First-principles data

* Ti2PdC (0001) (P63/mmc), Pd-terminated, with Ti beneath: DFT (r2SCAN) E_vac − EF 4.04 eV